Computed values

formula; system; method; remark; ¹⁷⁷Hf Fermi contact hyperfine interaction [MHz]; ¹⁷⁷Hf anisotropic hyperfine parameter b (A∥ = a + 2b) [MHz]
monoclinic hafnium oxide; Sn_{Hf}–Sn_{Hf} center, charge -1, spin 1/2, about C1 symmetry, nucleus: Hf with 7 O at 2.06 to 2.24 Å, 4.0 Å from the atom with the most spin; r2SCAN on HSE06 geometries; "this charge is never the stable one; the isotropic part lacks core polarization"; 9.01; 0.87